formula & symmetry & system & functional & result \\
\hline
SrY2O4 & I4_1/amd, No. 141 & - & r²SCAN & unit-cell parameter a 6.915 Å; unit-cell parameter c 9.779 Å \\
SrLa4 & I4/mmm, No. 139 & Y-on-Sr substitution, 1 of 5 replaced & r²SCAN & density of states within about 0.4 eV of the Fermi energy 1.518 states/eV per atom \\